Simulation summary

Formula & Space group & System & Theory & Remark & Result \\
\hline
La3MnSb & P4mm & - & PBEsol+DMFT & - & largest lasting moment of a d shell in the paramagnet 0.353 μB; largest instantaneous moment of a d shell 1.912 μB; mass enhancement of the quasiparticles 1.172 \\
ScNiF6 & R-3 & at 1.5 GPa & PBEsol+DMFT & - & largest lasting moment of a d shell in the paramagnet 2.810 μB; largest instantaneous moment of a d shell 2.840 μB \\
PdNi2Ga & P4/mmm & -1.6% biaxial strain in the (110) plane & PBEsol+DMFT & - & largest lasting moment of a d shell in the paramagnet 0.243 μB; largest instantaneous moment of a d shell 1.015 μB; mass enhancement of the quasiparticles 1.902 \\
Sc2Ni2Si & Immm & - & PBEsol+DMFT & - & largest lasting moment of a d shell in the paramagnet 0.049 μB; largest instantaneous moment of a d shell 0.990 μB; mass enhancement of the quasiparticles 1.065 \\
Mn3Al & Fm-3m & - & PBEsol+DMFT & not the ground state & largest lasting moment of a d shell in the paramagnet 2.870 μB; largest instantaneous moment of a d shell 3.232 μB \\
WMo2O8 & P-3m1 & +3% biaxial strain in the (0001) plane & PBEsol+DMFT & - & largest lasting moment of a d shell in the paramagnet 0.119 μB; largest instantaneous moment of a d shell 1.592 μB; mass enhancement of the quasiparticles 1.081 \\
Lu2TiCo3 & P2/m & - & PBEsol+DMFT & - & largest lasting moment of a d shell in the paramagnet 0.328 μB; largest instantaneous moment of a d shell 1.599 μB; mass enhancement of the quasiparticles 1.539 \\
VCr2Co6Al3 & Immm & - & PBEsol+DMFT & - & largest lasting moment of a d shell in the paramagnet 2.706 μB; largest instantaneous moment of a d shell 3.142 μB \\
Hf2NiSi2 & Immm & on the lattice of Hf2PdSi2 & PBEsol+DMFT & - & largest lasting moment of a d shell in the paramagnet 0.077 μB; largest instantaneous moment of a d shell 1.023 μB; mass enhancement of the quasiparticles 1.113 \\
B2 CoFe & Pm-3m & -2.4% biaxial strain in the (110) plane & PBEsol+DMFT & - & largest lasting moment of a d shell in the paramagnet 2.307 μB; largest instantaneous moment of a d shell 2.613 μB \\
HfMo2NbN4 & Pmm2 & - & PBEsol+DMFT & - & largest lasting moment of a d shell in the paramagnet 0.125 μB; largest instantaneous moment of a d shell 1.670 μB; mass enhancement of the quasiparticles 1.121 \\
MgCo5 & P-62m & keeping the MgRh5 lattice & PBEsol+DMFT & - & largest lasting moment of a d shell in the paramagnet 1.141 μB; largest instantaneous moment of a d shell 1.700 μB \\
HfNbO4 & I-4m2 & at 12 GPa & PBEsol+DMFT & - & largest lasting moment of a d shell in the paramagnet 0.518 μB; largest instantaneous moment of a d shell 1.485 μB; mass enhancement of the quasiparticles 1.619 \\
WTiS2Se2 & R3m & - & PBEsol+DMFT & - & largest lasting moment of a d shell in the paramagnet 0.088 μB; largest instantaneous moment of a d shell 1.484 μB; mass enhancement of the quasiparticles 1.083 \\
BaIrRhB2 & F222 & - & PBEsol+DMFT & - & largest lasting moment of a d shell in the paramagnet 0.000 μB; largest instantaneous moment of a d shell 1.207 μB; mass enhancement of the quasiparticles 1.018 \\
FeCo4Ga3 & P4/mmm & - & PBEsol+DMFT & - & largest lasting moment of a d shell in the paramagnet 2.521 μB; largest instantaneous moment of a d shell 2.745 μB \\